Calculated properties

Crystal	Symmetry	Case	Theory	Elastic-constant Debye temperature TD [K]
Ni3Pd3Cd2	#187	1 + 1 superlattice	MACE-MPA-0 (machine-learned potential)	279.2
Ga4P2AsSb	#82	-	SevenNet-0 (machine-learned potential)	271.6
MgNbFeCo	P4/mmm	2 + 2 superlattice	DFT-r2SCAN	516.2
LaBrClI	#2	2 + 2 superlattice	DFT-PBEsol	185.8
Ca2AuO3	#12	-	SevenNet-l3i5 (machine-learned potential)	336.3
Nb5Ru	#12	-	PET-OMAD-S (machine-learned potential)	313.4
Ni2Pd2GeSi	P4mm	1 + 1 superlattice	MACE-MPA-0 (machine-learned potential)	310.9
Ga4PN2Sb	#82	-	MACE-MPA-0 (machine-learned potential)	305.6
Nb2CoIrSi2	#115	1 + 1 superlattice	DFT-PBEsol	448.4
AlGaN2	#160	2 + 2 superlattice	PET-MAD-S 1.6 (machine-learned potential)	751.9
TiCu5	#65	-	MACE-MPA-0 (machine-learned potential)	330.5
RhPt2Ga2	Cmmm	-	PET-OMat-S (machine-learned potential)	206.9
Ir4SiGe	Pmc21	1 + 1 superlattice	PET-OMat-S (machine-learned potential)	322.4
LaFeGe	#129	-	DFT-HSE06	261.9
Ba2Ag2BiSb	#187	1 + 1 superlattice	PET-MAD-S 1.6 (machine-learned potential)	202.0
WPtRhCo	#40	1 + 1 superlattice	SevenNet-0 (machine-learned potential)	261.3
CsKRuI6	#216	1 + 1 superlattice	SevenNet-l3i5 (machine-learned potential)	81.12
MnZnMo2O8	#3	1 + 1 superlattice	SevenNet-0 (machine-learned potential)	333.6
NbMoNi6	P-6m2	1 + 1 superlattice	SevenNet-l3i5 (machine-learned potential)	288.4
InGaAs2	#156	1 + 1 superlattice	DFT (LDA)	277.4
AlInB4	#51	2 + 2 superlattice	DFT-PBEsol	603.3
BaLiAs	#63	-	PET-MAD-S 1.6 (machine-learned potential)	227.1
V2Cu2AlIn	#99	1 + 1 superlattice	PET-OMat-S (machine-learned potential)	398.5